DFT results

DFT (PBEsol) run on monoclinic ZnAlInS2Te2 in C2 finished: theoretical energy band gap = 0.9 eV
hybrid DFT (HSE06) run on In7Pb5 in Pmm2, +0.75% biaxial strain in the (001) plane (remark: doubtful) finished: E_strain = 0.488 meV atom⁻¹
PET-OMat-S (machine-learned potential) run on orthorhombic CuCo3Ni2 in Amm2 finished: E_form = 0.1 eV/atom
SevenNet-l3i5 (machine-learned potential) run on cubic FeGa12 in Im-3 finished: E_form = 0.0 eV/atom
PET-OMat-S (machine-learned potential) run on orthorhombic Ni5Si3 in Cmmm finished: G_Hill = 66.96 GPa, aggregate Young's modulus Y (VRH) = 180.7 GPa, ν_H = 0.349, aggregate compressional wave velocity V_P = 6.359 km/s, polycrystalline shear wave velocity = 3.061 km/s, θ_D^el = 461.1 K; vs measured: Ni5Si3 (phase not stated): Young's modulus = 176.58 GPa
DFT (r2SCAN) run on monoclinic Au3BiTe4 in C2/m, fixed Ag3BiTe4 cell finished: average nearest-neighbor distance = 2.827 Å, average distance from the Au site to its first coordination shell = 2.873 Å
DFT (PBEsol) run on orthorhombic Ba2IrPtIn4 in Amm2, +1% strain applied along the [010] axis finished: average volume per atom = 25 Å³/atom
hybrid DFT (HSE06) run on monoclinic Hf2TaW6 in C2/m finished: near-Fermi-level density of states (DOS, window half-width ≈ 0.2 eV) = 0.629 states/eV per atom
SevenNet-0 (machine-learned potential) run on Zn2WMoN4 in P-6m2 finished: E_form = -0.2 eV/atom
DFT-LDA run on triclinic C12H12N2O2 in P-1, at 3 GPa (remark: doubtful) finished: CBM effective mass = 1.67 m0
hybrid DFT (HSE06) run on cubic Ti6NiPt in Pm-3 finished: E_form = -0.4 eV/atom
PET-OMat-S (machine-learned potential) run on tetragonal Ti2Mn2Ir2AlGe in P-4m2 (remark: without LO-TO splitting) finished: highest phonon wavenumber at q = 0 (without LO–TO splitting) = 378 1/cm
DFT (r2SCAN) run on triclinic Ag2SnGeSi2P6 in P1, P1 ordering, 57% unlike pairs finished: E_form = -0.1 eV/atom
rev-vdW-DF2 run on orthorhombic POCl3 in Pmn21 (remark: doubtful) finished: orientationally averaged effective hole mass (harmonic average) = 2.453 m0
GAM run on Ti2TaNbCo2Al10 in I4/mmm finished: average volume per atom = 15 Å³/atom
DFT (PBEsol) run on tetragonal Ti8Fe6IrPt in I4/mmm finished: near-Fermi-level density of states (DOS, window half-width ≈ 0.4 eV) = 0.765 states/eV per atom, G_Hill = 79.86 GPa, aggregate Young's modulus Y (VRH) = 213.1 GPa, C11 = 308.0 GPa, C12 = 169.8 GPa, C13 = 164.8 GPa
hybrid DFT (HSE06) run on orthorhombic Ga2AlAs3 in Cmc21 finished: theoretical energy band gap = 1.7 eV
DFT (PBEsol) run on monoclinic AgGaSeSO8 in C2/m, C2/m ordering, 100% unlike pairs finished: average volume per atom = 13 Å³/atom
DFT (PBEsol) run on K2NiF4-type Ca2GeO4 in I4/mmm finished: CBM effective mass = 0.43 m0
DFT (PBEsol) run on tetragonal Pb2TiO4 in I4/mmm finished: average volume per atom = 14 Å³/atom
DFT (PBEsol) run on tetragonal FeCu12In3 in P4/mmm, +4.5% axial strain along [100] at fixed cross-section finished: near-Fermi-level density of states (DOS, window half-width ≈ 0.4 eV) = 0.452 states/eV per atom, electron spin polarization in an energy window around E_F = -33.43 %, maximum spin magnetic moment on a single atom = 2.703 Bohr magnetons, E_strain = 12.86 meV atom⁻¹, uniaxial tensile stress (negative in compression) = 6.779 GPa
hybrid DFT (HSE06) run on C7H10O5 in P1 (remark: doubtful) finished: CBM effective mass = 4.43 m0
GW (G0W0@r2SCAN) run on monoclinic BaCaGeS4 in P21/m, -1% strain applied along the [100] axis finished: theoretical energy band gap = 4.2 eV
SevenNet-l3i5 (machine-learned potential) run on monoclinic BaSbO3 in C2/m finished: K_0 = 117 GPa